Compound & Space group & System & Method & Remark & V/N [Å^3/atom] \\
\hline
tetragonal Cd$_{2}$GeSiAs$_{4}$ & I$\bar{4}$ & at a pressure of 1.5 GPa & HSE06 & - & 24.1 \\
Sr2Cu2NiO2Se2 & I4/mmm & - & PBEsol & - & 16.0 \\
monoclinic SrZn$_{4}$S$_{5}$ & C2/m & - & r²SCAN & - & 18.8 \\
orthorhombic Ba$_{2}$MgAu & Amm2 & - & mBEEF & - & 39.2 \\
orthorhombic SnGe$_{5}$C$_{2}$ & Cmm2 & at a pressure of 4 GPa & PBEsol & doubtful: the cell's symmetry or starting geometry may have kept it from a lower structure & 17.3 \\
orthorhombic Ti$_{2}$WMoS$_{2}$Se$_{6}$ & Pmm2 & - & rVV10 & - & 21.3 \\
Ca3Tl3SeS2Cl3 & Cm & -1% uniaxial strain along [100] & r2SCAN+rVV10 & - & 27.9 \\
rhombohedral Al$_{6}$GaP$_{3}$As$_{4}$ & R3m & - & GFN1-xTB (tight binding) & - & 21.7 \\